Computed values

| formula | system | method | remark | result |
|---|---|---|---|---|
| a bilayer of α-In2Se3-type In2S3 (fourfold side up) on α-In2Se3-type In2S3 (fourfold side down) in AbBcA BaCcB stacking | at +2% biaxial strain, sites lettered from the bottom, anions in capitals | LDA | not checked against measurements | absolute VBM position (referenced to the vacuum above) -5.428 eV; CB edge position vs. top vacuum level -4.820 eV |
| an antiparallel bilayer of GaSe-type AlSe on ZrS2 in AbC BaaB stacking | sites lettered from the bottom, anions in capitals, strained to a common lattice | LDA | not checked against measurements | absolute VBM position (referenced to the vacuum above) -6.035 eV; CB edge position vs. top vacuum level -5.460 eV |
| a CuInP2S6-type monolayer of AgInP2Se6 | relaxed from a polar start, dipole pointing down | r²SCAN | not checked against measurements; it has no polar well | absolute VBM position (referenced to the vacuum above) -5.631 eV; CB edge position vs. top vacuum level -4.339 eV |
| antiparallel bilayer of GaSe-type AlSe on GaSe in AbbA BaaB stacking | anion positions in capital letters, lowest plane first, strained to remove the lattice mismatch | LDA | not checked against measurements | absolute VBM position (referenced to the vacuum above) -5.681 eV; CB edge position vs. top vacuum level -4.167 eV |
| a parallel bilayer of Sb2Te3 in AbCaB AbCaB stacking | sites lettered from the bottom, anions in capitals | HSE06 on r²SCAN+rVV10 geometries | not checked against measurements | VBM relative to the vacuum level above (at 0.08 of the way from Γ to K) -4.997 eV; layer-projected weight of the valence band maximum (VBM) on layer 1 from the bottom 50 %; layer-projected weight of the valence band maximum (VBM) on layer 2 from the bottom 50 %; conduction band minimum at Γ relative to the top vacuum level -4.179 eV; CBM weight on layer 1 from the bottom 50 %; CBM weight on layer 2 from the bottom 50 % |
| 6-layer stack of BN in Ab Ca Ab Ca Ab Bc stacking | stacking written from the bottom layer up, anion sites capitalized | optB86b-vdW | not checked against measurements | absolute VBM position (referenced to the vacuum above) -5.764 eV; CB edge position vs. top vacuum level -1.530 eV |
| SnSSe (Se-Sn-S from the top) on PtSe2 in the AbC AbC stacking | anion positions in capital letters, lowest plane first, strained to remove the lattice mismatch | r²SCAN+rVV10 | not checked against measurements | VBM relative to the vacuum level above (at 0.31 of the way from Γ to K) -5.578 eV; layer-projected weight of the valence band maximum (VBM) on layer 1 from the bottom 87 %; layer-projected weight of the valence band maximum (VBM) on layer 2 from the bottom 13 %; conduction band minimum at M relative to the top vacuum level -5.019 eV; CBM weight on layer 1 from the bottom 6 %; CBM weight on layer 2 from the bottom 94 % |
| antiparallel bilayer CdI2 with AbC AcB stacking | stacking written from the bottom layer up, anion sites capitalized | HSE06 on r²SCAN+rVV10 geometries | not checked against measurements | VBM vs. upper vacuum level (at 0.18 of Γ→M) -6.904 eV; layer-projected weight of the valence band maximum (VBM) on layer 1 from the bottom 53 %; layer-projected weight of the valence band maximum (VBM) on layer 2 from the bottom 47 %; conduction band minimum at M relative to the top vacuum level -3.610 eV; CBM weight on layer 1 from the bottom 42 %; CBM weight on layer 2 from the bottom 58 % |
| bilayer of GaSe-type GaInS2 (S-In-Ga-S from the bottom) on GaSe-type GaInS2 (S-Ga-In-S from the bottom) in AbbA CbbC stacking | stacking written from the bottom layer up, anion sites capitalized | optB86b-vdW | not checked against measurements | absolute VBM position (referenced to the vacuum above) -6.045 eV; CB edge position vs. top vacuum level -4.562 eV |
| single-layer HfS2 capped with an oppositely oriented MgCl2 monolayer in the AbC AcB arrangement | anion positions in capital letters, lowest plane first, strained to remove the lattice mismatch | optB86b-vdW | not checked against measurements | absolute VBM position (referenced to the vacuum above) -6.402 eV; CB edge position vs. top vacuum level -5.207 eV |
| bilayer of α-In2Se3-type In2Te3 (fourfold side down) in AbBcA CbBaC stacking | stacking written from the bottom layer up, anion sites capitalized | rev-vdW-DF2 with spin-orbit coupling | not checked against measurements; rough, as the gap is nearly or fully closed; a layer's own planes slip at some shifts, so it may keep its form only by symmetry | E_VBM(Γ) − E_vac (top side) -5.486 eV; layer-projected weight of the valence band maximum (VBM) on layer 1 from the bottom 73 %; layer-projected weight of the valence band maximum (VBM) on layer 2 from the bottom 27 %; CBM with respect to the top-surface vacuum level (at 0.90 of the distance from Γ to M) -5.489 eV; CBM weight on layer 1 from the bottom 94 %; CBM weight on layer 2 from the bottom 6 % |
| 6-layer MoS2 with AbA BcB CaC AbA BcB AbA stacking | stacking written from the bottom layer up, anion sites capitalized | rev-vdW-DF2 | not checked against measurements | absolute VBM position (referenced to the vacuum above) -5.511 eV; CB edge position vs. top vacuum level -4.666 eV |
| single-layer AgAlP2S6 with the CuInP2S6 structure | P↑, relaxed from a polar initial configuration | HSE06 on r²SCAN+rVV10 geometries | not checked against measurements; it has no polar well | valence band maximum relative to the vacuum above (at M) -6.565 eV; conduction band minimum at Γ relative to the top vacuum level -3.390 eV |
| single-layer PtSe2 capped with an oppositely oriented MgCl2 monolayer in the AbC AcB arrangement | anion positions in capital letters, lowest plane first, strained to remove the lattice mismatch | rev-vdW-DF2 with spin-orbit coupling | not checked against measurements | E_VBM(Γ) − E_vac (top side) -5.403 eV; layer-projected weight of the valence band maximum (VBM) on layer 1 from the bottom 100 %; layer-projected weight of the valence band maximum (VBM) on layer 2 from the bottom 0.00 %; CBM with respect to the top-surface vacuum level (at 0.44 of the distance from Γ to M) -4.307 eV; CBM weight on layer 1 from the bottom 98 %; CBM weight on layer 2 from the bottom 2 % |
| α-In2Se3-type AlInS3 QL, atomic order S-Al-S-In-S (bottom first) | relaxed from a polar seed structure with metal-anion tetrahedra below and octahedra above | PBEsol with spin-orbit coupling | not checked against measurements; another form is lower than the polar one | E_VBM(Γ) − E_vac (top side) -6.797 eV; conduction band minimum at M relative to the top vacuum level -5.238 eV |
| a bilayer of GaSe-type GaInS2 (S-Ga-In-S from the bottom) on GaSe in AbbA BaaB stacking | sites lettered from the bottom, anions in capitals, strained to a common lattice | LDA | not checked against measurements | absolute VBM position (referenced to the vacuum above) -6.200 eV; CB edge position vs. top vacuum level -4.746 eV |